First-principles data

silicon (Si), substitutional bismuth adjacent to substitutional sulfur, charge 0, spin 1/2, about Cs symmetry, nucleus: Si with 4 Si at 2.36 to 2.37 Å, 5.85 Å from the atom with the most spin, mean of 2 alike / DD-PBE0 on HSE06 geometries (remark: probably depends on the cell's size) / N↑ − N↓ in the atom's Voronoi cell: 0.009 electrons
zinc-blende GaP (space group F-43m), Cd on Ga's site next to O on P's site, charge -1, spin 1/2, about C3v symmetry, nucleus: Cd with 1 O at 2.43 Å and 3 P at 2.52 Å, part of the defect, 3.49 Å from the atom with the most spin / HSE06 hybrid DFT (remark: this charge is never the stable one; probably depends on the cell's size) / N↑ − N↓ in the atom's Voronoi cell: 0.059 electrons / Ns↑ − Ns↓ in the atom's PAW sphere: 0.009 electrons / local p-channel spin population (PAW-sphere projection): 0.017 electrons / d-projected spin magnetization within the atom's PAW sphere: -0.002 electrons / f-electron spin density integrated over the atomic PAW sphere: 0.001 electrons
zinc-blende SiGe (space group F-43m), Pd on Si's site, an ordered alloy, charge +1, spin 1/2, about C3v symmetry, nucleus: Ge with 3 Si at 2.39 Å and 1 Pd at 2.43 Å, with the most spin / r2SCAN on HSE06 geometries (remark: sensitive to the k-mesh) / N↑ − N↓ in the atom's Voronoi cell: 0.240 electrons
C (space group Fd-3m), Mg on C's site next to Sn on C's site, charge -1, spin 1/2, about C1 symmetry, nucleus: C with 3 C at 1.49 to 1.53 Å and 1 Mg at 2.00 Å, 2.14 Å from the atom with the most spin / r2SCAN on HSE06 geometries / N↑ − N↓ in the atom's Voronoi cell: 0.291 electrons
aluminum nitride (AlN), beryllium incorporated on the aluminum sublattice adjacent to a hydrogen interstitial, charge -1, spin 1/2, about Cs symmetry, nucleus: Al with 4 N at 1.90 to 1.92 Å and 1 H at 2.05 Å, 2.05 Å from the atom with the most spin / r2SCAN on HSE06 geometries (remark: this charge is never the stable one) / N↑ − N↓ in the atom's Voronoi cell: 0.005 electrons
zinc oxide (ZnO), bismuth incorporated on the zinc sublattice, charge +2, spin 1/2, about C3v symmetry, nucleus: Bi with 4 O at 2.10 to 2.11 Å, part of the defect, 2.1 Å from the atom with the most spin / r2SCAN on HSE06 geometries / N↑ − N↓ in the atom's Voronoi cell: 0.134 electrons
cubic yttrium oxide (space group Ia-3, cubic), cobalt incorporated on the yttrium sublattice, charge -2, spin 1, on the Y site with 6 O at a mean 2.28 Å, about C1 symmetry, nucleus: Y with 6 O at 2.21 to 2.36 Å, 3.26 Å from the atom with the most spin / DD-PBE0 on HSE06 geometries / N↑ − N↓ in the atom's Voronoi cell: -0.037 electrons
bixbyite indium oxide (space group Ia-3, cubic), nitrogen incorporated on the oxygen sublattice adjacent to an indium vacancy, charge +1, spin 1/2, on the In site with 6 O at a mean 2.19 Å, about C1 symmetry, nucleus: In with 5 O at 2.08 to 2.22 Å, 3.43 Å from the atom with the most spin / HSE06 hybrid DFT (remark: this charge is never the stable one) / N↑ − N↓ in the atom's Voronoi cell: 0.002 electrons / local p-channel spin population (PAW-sphere projection): 0.001 electrons
hexagonal lanthanum oxide (space group P-3m1, trigonal), germanium incorporated on the lanthanum sublattice adjacent to nitrogen incorporated on the oxygen sublattice, charge +3, spin 1/2, on the O site with 4 La at a mean 2.39 Å, about C1 symmetry, nucleus: La with 7 O at 2.30 to 2.82 Å, 3.64 Å from the atom with the most spin / HSE06 hybrid DFT / N↑ − N↓ in the atom's Voronoi cell: 0.003 electrons / local p-channel spin population (PAW-sphere projection): 0.001 electrons / f-electron spin density integrated over the atomic PAW sphere: 0.001 electrons
o-hafnium oxide (space group Pca2_1, orthorhombic), scandium incorporated on the hafnium sublattice, charge 0, spin 1/2, about C1 symmetry, nucleus: Hf with 7 O at 2.03 to 2.25 Å, 2.25 Å from the atom with the most spin / DD-PBE0 on HSE06 geometries (remark: a lower, rearranged state exists; the electron may be partly the host's own) / N↑ − N↓ in the atom's Voronoi cell: -0.011 electrons
indium phosphide (InP), iron incorporated on the indium sublattice, charge -1, spin 2, about D2d symmetry, nucleus: In with 4 P at 2.54 to 2.57 Å, 4.12 Å from the atom with the most spin, mean of 4 alike / r2SCAN on HSE06 geometries / N↑ − N↓ in the atom's Voronoi cell: 0.016 electrons
4H-silicon carbide, chlorine incorporated on the carbon sublattice adjacent to gallium incorporated on the silicon sublattice, 4H polytype, charge -1, spin 1/2, on the hexagonal site of C and the hexagonal site of Si, about C1 symmetry, nucleus: Si with 4 C at 1.89 Å and 1 Si at 2.63 Å, 2.63 Å from the atom with the most spin / r2SCAN on HSE06 geometries / N↑ − N↓ in the atom's Voronoi cell: 0.058 electrons
monoclinic ZrO2 (space group P21/c), C on O's site next to Ti on Zr's site, charge -1, spin 1/2, on the O site with 4 Zr at a mean 2.21 Å, about C1 symmetry, nucleus: Zr with 6 O at 2.04 to 2.32 Å and 1 C at 2.26 Å, 2.26 Å from the atom with the most spin / r2SCAN on HSE06 geometries (remark: this charge is never the stable one) / N↑ − N↓ in the atom's Voronoi cell: 0.026 electrons
β-gallium oxide, palladium incorporated on the gallium sublattice, charge -1, spin 1, on the Ga site with 6 O at a mean 2.00 Å, about Cs symmetry, nucleus: Pd with 6 O at 2.12 to 2.24 Å, part of the defect and with the most spin / r2SCAN on HSE06 geometries / N↑ − N↓ in the atom's Voronoi cell: 1.379 electrons
β-silicon nitride, hafnium incorporated on the silicon sublattice adjacent to magnesium incorporated on the silicon sublattice, charge -1, spin 1/2, about Cs symmetry, nucleus: Si with 4 N at 1.64 to 1.77 Å, 3.43 Å from the atom with the most spin, mean of 2 alike / PBEsol on HSE06 geometries / N↑ − N↓ in the atom's Voronoi cell: 0.002 electrons
zircon-type hafnium silicate, phosphorus incorporated on the silicon sublattice adjacent to titanium incorporated on the hafnium sublattice, charge 0, spin 1/2, about C2v symmetry, nucleus: Hf with 8 O at 2.11 to 2.27 Å, 3.71 Å from the atom with the most spin, mean of 2 alike / HSE06 hybrid DFT / N↑ − N↓ in the atom's Voronoi cell: 0.003 electrons / d-projected spin magnetization within the atom's PAW sphere: 0.003 electrons
wurtzite GaN (space group P63mc), Fe on Ga's site next to Mg on Ga's site, charge -1, spin 5/2, about Cs symmetry, nucleus: Mg with 4 N at 2.03 to 2.05 Å, part of the defect, 3.16 Å from the atom with the most spin / r2SCAN on HSE06 geometries / N↑ − N↓ in the atom's Voronoi cell: 0.010 electrons
germanium (Ge), nitrogen-vacancy complex, at the measured lattice, charge 0, spin 1/2, about Cs symmetry, nucleus: Ge with 4 Ge at 2.44 to 2.48 Å, 5.86 Å from the atom with the most spin, mean of 2 alike / r2SCAN on HSE06 geometries (remark: probably depends on the cell's size; sensitive to the k-mesh) / N↑ − N↓ in the atom's Voronoi cell: 0.038 electrons
magnesium oxide (MgO), mercury incorporated on the magnesium sublattice, charge -1, spin 1/2, about Oh symmetry, nucleus: Hg with 6 O at 2.36 Å, part of the defect and with the most spin / DD-PBE0 on HSE06 geometries / N↑ − N↓ in the atom's Voronoi cell: 0.338 electrons
rutile tin dioxide, nitrogen incorporated on the oxygen sublattice adjacent to nitrogen incorporated on the oxygen sublattice, charge +2, spin 1, about C1 symmetry, nucleus: Sn with 5 O at 2.01 to 2.08 Å and 1 N at 2.24 Å, 2.93 Å from the atom with the most spin / DD-PBE0 on HSE06 geometries / N↑ − N↓ in the atom's Voronoi cell: 0.041 electrons
anatase TiO2 (space group I41/amd), vanadium (V, which isn't a vacancy) on Ti's site, charge -1, spin 1, about C2v symmetry, nucleus: Ti with 6 O at 1.93 to 2.01 Å, 3.0 Å from the atom with the most spin, mean of 2 alike / PBEsol on HSE06 geometries / N↑ − N↓ in the atom's Voronoi cell: 0.016 electrons
ordered Hf0.5Zr0.5O2 (space group Pc, monoclinic), tungsten incorporated on the hafnium sublattice adjacent to an oxygen vacancy, polar orthorhombic phase, Hf and Zr in alternate (001) planes, charge +3, spin 1/2, on the O site with 2 Hf and 2 Zr at a mean 2.19 Å, about C1 symmetry, nucleus: W with 6 O at 1.81 to 2.13 Å, part of the defect and with the most spin / DD-PBE0 on HSE06 geometries / N↑ − N↓ in the atom's Voronoi cell: 0.723 electrons
α-Al2O3 (space group R-3c), Hf on Al's site next to a vacancy of Al, charge 0, spin 1, about C1 symmetry, nucleus: Hf with 6 O at 1.90 to 2.25 Å, part of the defect, 3.48 Å from the atom with the most spin / r2SCAN on HSE06 geometries / N↑ − N↓ in the atom's Voronoi cell: -0.001 electrons
alpha-quartz silica (space group P3_221, trigonal), sulfur incorporated on the oxygen sublattice adjacent to a silicon vacancy, charge +1, spin 1/2, about C1 symmetry, nucleus: Si with 4 O at 1.59 to 1.64 Å, 2.99 Å from the atom with the most spin / r2SCAN on HSE06 geometries (remark: this charge is never the stable one) / N↑ − N↓ in the atom's Voronoi cell: 0.006 electrons